{"formula": "trigonal CaAs₂O₆", "sg": "P-31m", "case": "without spin polarization", "xc": "r2SCAN+U", "formation energy [eV per atom]": -2.03}
{"formula": "Ti16BN15", "sg": "Im-3m", "case": "no spin", "xc": "r²SCAN", "formation energy [eV per atom]": -1.87}
{"formula": "tetragonal Zr₂Pd₃Cu", "sg": "P4mm", "xc": "r²SCAN", "formation energy [eV per atom]": -0.67}
{"formula": "orthorhombic EuMgPd", "sg": "Pnma", "xc": "BEEF-vdW", "formation energy [eV per atom]": -0.61}
{"formula": "tetragonal HfCd₇In₁₆Ge₈As₃₂", "sg": "I-42m", "xc": "r2SCAN+rVV10", "formation energy [eV per atom]": -0.23}
{"formula": "BaCa2MgSi2O8", "sg": "P-3", "xc": "r²SCAN", "formation energy [eV per atom]": -3.27}
{"formula": "Sc3C", "sg": "R-3m", "xc": "r2SCAN+rVV10", "formation energy [eV per atom]": -0.36}
{"formula": "monoclinic Cu₁₆Fe₈SnSi₇Se₃₂", "sg": "C2", "xc": "r²SCAN", "formation energy [eV per atom]": -0.37}